HSE06 gives a neutral missing oxygen atom (v_O) in monoclinic sodium hydroxide (24-atom cell) a calculated widest gap in the density of states around EF of 4.889 eV and a calculated electronic gap between occupied and empty levels of 4.889 eV.
LDA gives the (010) face of NbVO5 (Cm) (3.7 Å film) a valence band maximum below the vacuum level of 7.20 eV.
Measurements on ZrO2 (phase not stated) find an electron affinity of 2.5 eV. LDA gives the (010) surface of monoclinic ZrO2 (P21/c) (10.5 Å film) an electron affinity χ of 1.86 eV.
r2SCAN gives ZrS (zirconium monosulfide) (P63/mmc) a density of states within about 0.2 eV of the Fermi energy of 0.390 states/eV per atom and an average electron speed at the Fermi level of 3.868 10⁵ m/s.
PBE predicts that a free-standing 2D crystal of TaSeSI2 has an electron affinity χ of 3.72 eV.
LDA predicts that neutral lithium on the selenium site (Li_Se) in Li3PS2Se2 (P-421m) (32-atom cell, from the pure elements) (remark: doubtful: it includes the strain energy of another functional's geometry) has an E_form of 0.72 eV.
PBEsol gives In4Ga3AlN8 (Cm) a lattice constant a of 12.34 angstrom, a b-axis lattice constant of 3.336 angstrom and a unit-cell parameter c of 11.62 angstrom.
PBEsol gives the (010) surface of WMo (Cmmm) (13.5 Å film) (remark: doubtful) a density of states within about 0.2 eV of the Fermi energy of 0.709 states/eV per atom.
r2SCAN gives a (110)-oriented slab of LiSi2N3 (about 9 Å thick (on the ordered crystal's own axes)) an electron affinity χ of 1.56 eV.
PBE+D3 gives zinc-site silver (Ag_Zn) in CdZnSSe (R3m) (1 in 7) (remark: doubtful: it includes the strain energy of another functional's geometry) a substitutional energy of 1.54 eV.
PBEsol predicts that Zr substituting for Nb in NbMoRu2 (P4/mmm) (1 in 8) has a lattice constant a of 2.865 angstrom, a unit-cell parameter c of 7.322 angstrom, an average distance from the impurity site to the 12 nearest atoms of 2.876 angstrom and a lattice volume change on a per-atom basis of 0.774 %.
r2SCAN+rVV10 gives a free-standing 2D crystal of GeSb2Se4 (remark: doubtful) an electron affinity χ of 4.67 eV.
PBE gives PtCu5 (C2/m) a density of states at the Fermi level of 0.359 states/eV per atom.
PET-OMat-S (machine-learned potential) predicts that Ta4NbVC4 (C2/m) has a formation energy from the elements of -0.59 eV/atom.
PBE gives a neutral missing nitrogen atom (v_N) (next to 4 Sc and 2 Y) in Sc2Y3AlN6 (P2/m) (24-atom cell) a calculated widest gap in the density of states around EF of 0.389 eV and a calculated electronic gap between occupied and empty levels of 0.000 eV.
rev-vdW-DF2 predicts that Ge2BiSb3Te8 (Pm) has an atomic volume of 31.6 A^3/atom.